Computed values

DD-r²SCANH with spin-orbit coupling run on C1 F1 Hg1 O3 Rb1 (space group P6̄) finished: DD-r2SCANH minimum direct gap minus fundamental gap = 1.19 eV
DD-r²SCANH with spin-orbit coupling run on mercury titanate (HgTiO₃) (space group R3c) finished: DD-r2SCANH minimum direct gap minus fundamental gap = 0.00 eV
DD-r²SCANH with spin-orbit coupling run on H6 Ir1 Na1 Pb1 (space group P4/nmm) finished: DD-r2SCANH minimum direct gap minus fundamental gap = 0.40 eV
DD-r²SCANH with spin-orbit coupling run on MoO₃·H₂O (space group Cm) finished: DD-r2SCANH minimum direct gap minus fundamental gap = 1.21 eV
DD-r²SCANH with spin-orbit coupling run on TlLaCd2Se4 (space group P-3m1) finished: DD-r2SCANH minimum direct gap minus fundamental gap = 0.09 eV
DD-r²SCANH with spin-orbit coupling run on spinel zinc gallium oxide finished: DD-r2SCANH minimum direct gap minus fundamental gap = 0.19 eV
DD-r²SCANH with spin-orbit coupling run on YSnSbO6 (space group P312) finished: DD-r2SCANH minimum direct gap minus fundamental gap = 0.17 eV
DD-r²SCANH with spin-orbit coupling run on F3 Li1 Ra1 (space group Pm3̄m) finished: DD-r2SCANH minimum direct gap minus fundamental gap = 0.00 eV